With DFT-r2SCAN, we obtain for interstitial H in amorphous In-Sn oxide (In:Sn = 9:1) (charge +1, as a hydroxyl whose O is bonded to In at 2.21 Å, In at 2.23 Å, In at 2.25 Å, with the next O 1.99 Å from H) (remark: a learned potential made the glass; this method's wavenumbers just missed their lab check) an O-H stretching mode frequency (harmonic) of 3449 cm-1, an O–H bond length of 0.979 Å and a net Bader charge of H of 0.59 e.
With DFT-r2SCAN, we obtain for interstitial H in amorphous In2O3 (in cells of 150 atoms) (charge +1, as a hydroxyl whose O is bonded to In at 2.22 Å, In at 2.24 Å, In at 2.43 Å, with the next O 2.58 Å from H) (remark: a learned potential made the glass; this method's wavenumbers just missed their lab check) an O-H stretching mode frequency (harmonic) of 3660 cm-1, an O–H bond length of 0.971 Å and a net Bader charge of H of 0.56 e.
With DFT-r2SCAN, we obtain for amorphous indium gallium zinc oxide (In:Ga:Zn = 2:2:1 in atomic ratio) with interstitial hydrogen (charge +1, as a hydroxyl whose O is bonded to In at 2.32 Å, In at 2.34 Å, In at 2.35 Å, with the next O 1.8 Å from H) (remark: a learned potential made the glass; this method's wavenumbers just missed their lab check) an O-H stretching mode frequency (harmonic) of 3258 cm-1 and an O–H bond length of 0.989 Å.